Computed values

Crystal; System; Theory; Remark; Result
amorphous SiO2 with 4.1 OH per nm²; "reaction O-[C3H9Si]* + HfCp(OMe)3 → O-Hf(C5H5)(OMe)2* + [C3H9Si]OMe (HfCp(OMe)3 = (cyclopentadienyl)trimethoxohafnium) at a full inhibitor layer of (dimethylamino)trimethylsilane (bound by SiMe3(NMe2) + H* → SiC3H9* + C2H7N; 2.8 per nm²), less one molecule per cell,, 1.45 nm² cell, gas at 10 Pa"; transition-state theory on r2SCAN+rVV10; "not checked against measurements; an unconfirmed saddle; one patch of a glass that a learned potential made; the separated products may be too high; the slab has a lower form; with estimated vibrations"; "common logarithm of the net per-site reaction rate in s⁻¹ at 150 °C, competition from other reactions ignored -16.8; common logarithm of the net per-site reaction rate in s⁻¹ at 250 °C, competition from other reactions ignored -14.6; common logarithm of the net per-site reaction rate in s⁻¹ at 350 °C, competition from other reactions ignored -13.1"
amorphous Al2O3 surface bearing 7.2 OH groups per nm²; reaction O-H* + GaCl3 → O-GaCl2* + HCl, 1.11 nm² cell, gas at 10 Pa; transition-state theory on HSE06-D3(BJ)//r2SCAN+rVV10; "r2SCAN+rVV10 missed its lab check on sticking probabilities; includes a surface proton's move; one patch of a glass that a learned potential made; other bonds change too; the saddle covers only part of the step; the slab has a lower form; with estimated vibrations"; "common logarithm of the net per-site reaction rate in s⁻¹ at 150 °C, competition from other reactions ignored -4.1; common logarithm of the net per-site reaction rate in s⁻¹ at 250 °C, competition from other reactions ignored -1.1; common logarithm of the net per-site reaction rate in s⁻¹ at 350 °C, competition from other reactions ignored 1.0; common logarithm of the net per-site reaction rate in s⁻¹ at 450 °C, competition from other reactions ignored 2.5"
amorphous HfO2 surface bearing 6.7 OH groups per nm²; "reaction MoO2Cl2 → MoO2Cl* + Cl* at a full inhibitor layer of butylphosphonic acid (bound by BuPO3H2 + OH* → PC4H10O3* + H2O; 3.3 per nm²), 1.19 nm² cell, gas at 10 Pa"; transition-state theory on r2SCAN+rVV10; "not checked against measurements; an unconfirmed saddle; one patch of a glass that a learned potential made; the product can fall back, so it assumes a further step that takes 1 s; with estimated vibrations"; "common logarithm of the net per-site reaction rate in s⁻¹ at 250 °C, competition from other reactions ignored -6.2; common logarithm of the net per-site reaction rate in s⁻¹ at 400 °C, competition from other reactions ignored -7.9; common logarithm of the net per-site reaction rate in s⁻¹ at 550 °C, competition from other reactions ignored -8.9"
Ru(0001) (clean surface); "reaction TiCl4 → TiCl3* + Cl* at a full inhibitor layer of acetic acid (bound by AcOH → C2H3O2* + ½ H2; 7.6 per nm²), less one molecule per cell,, 1.57 nm² cell, gas at 10 Pa"; transition-state theory on r2SCAN+rVV10; "not checked against measurements; from a constrained structure, not a true saddle; includes a rearrangement of the surface; the product can fall back, so it assumes a further step that takes 1 s; the top may be a constrained point on the way into the layer; with estimated vibrations"; "common logarithm of the net per-site reaction rate in s⁻¹ at 150 °C, competition from other reactions ignored -4.6; common logarithm of the net per-site reaction rate in s⁻¹ at 250 °C, competition from other reactions ignored -6.2; common logarithm of the net per-site reaction rate in s⁻¹ at 350 °C, competition from other reactions ignored -7.2"
bare W(110); "reaction Ru(tmm)(CO)3 → C7H5O3Ru* + H* (by C-H scission; Ru(tmm)(CO)3 = tricarbonyl(trimethylenemethane)ruthenium) at a full inhibitor layer of acetic acid (bound by AcOH → C2H3O2* + ½ H2; 7.4 per nm²), 1.48 nm² cell, gas at 10 Pa"; transition-state theory on optB88-vdW//r2SCAN+rVV10; "not checked against measurements; from a constrained structure, not a true saddle; the final products' energy is unknown; the inhibitors move aside, over an unknown barrier; with estimated vibrations"; "common logarithm of the net per-site reaction rate in s⁻¹ at 150 °C, competition from other reactions ignored -58.8; common logarithm of the net per-site reaction rate in s⁻¹ at 250 °C, competition from other reactions ignored -48.3; common logarithm of the net per-site reaction rate in s⁻¹ at 350 °C, competition from other reactions ignored -41.0"
amorphous Si3N4 surface with 4.3 NH2 nm⁻² and 4.3 NH nm⁻²; "reaction [C4H11O3Si]* + Ru(tmm)(CO)3 → [C4H11O3Si]Ru(tmm)(CO)2* + CO (Ru(tmm)(CO)3 = tricarbonyl(trimethylenemethane)ruthenium) at a full inhibitor layer of butyltrihydroxysilane (bound by Si(nBu)(OH)3 + NH2* → SiC4H11O3* + NH3; 3.4 per nm²), less one molecule per cell,, 1.16 nm² cell, gas at 10 Pa"; transition-state theory on optB88-vdW//r2SCAN+rVV10; "not checked against measurements; its edge-sharing tetrahedra may be unusually reactive; one patch of a glass that a learned potential made; the reference layer relaxed to a lower form; the slab has a lower form; with estimated vibrations"; "common logarithm of the net per-site reaction rate in s⁻¹ at 150 °C, competition from other reactions ignored -11.1; common logarithm of the net per-site reaction rate in s⁻¹ at 250 °C, competition from other reactions ignored -9.0; common logarithm of the net per-site reaction rate in s⁻¹ at 350 °C, competition from other reactions ignored -7.6"
bare TiN(100); "reaction triazole → C2H3N3* (with its ring open; triazole = 1,2,4-triazole), 1.16 nm² cell, gas at 10 Pa"; transition-state theory on rev-vdW-DF2//r2SCAN+rVV10; "this method missed its lab check on sticking probabilities; with estimated vibrations"; "common logarithm of the net per-site reaction rate in s⁻¹ at 150 °C, competition from other reactions ignored -2.5; common logarithm of the net per-site reaction rate in s⁻¹ at 250 °C, competition from other reactions ignored -2.0; common logarithm of the net per-site reaction rate in s⁻¹ at 350 °C, competition from other reactions ignored -1.6; common logarithm of the net per-site reaction rate in s⁻¹ at 450 °C, competition from other reactions ignored -1.8"